{"formula": "BiNbLi2O6", "sg": "R-3", "xc": "r2SCAN", "calculated band-gap energy [eV]": 1.90}
{"formula": "Sr2ZrSnO6", "sg": "C2/m", "xc": "MACE-MPA-0 (machine-learned potential)", "heat of formation [eV atom⁻¹]": -2.91}
{"formula": "Ga7Zn", "sg": "Fm-3m", "xc": "LDA", "heat of formation [eV atom⁻¹]": 0.04}
{"formula": "zircon-type HfSiO4", "case": "(001)-plane biaxial strain: +2%", "xc": "PBEsol", "lowest zone-center optical phonon frequency (negative if imaginary) [cm⁻¹]": 154.3, "mean high-frequency relative permittivity": 3.978, "orientationally averaged refractive index in the long-wavelength limit": 1.995, "Δn (ne − no)": 0.071, "experiment": "unstrained HfSiO4 (phase not stated): electronic permittivity = 3.8"}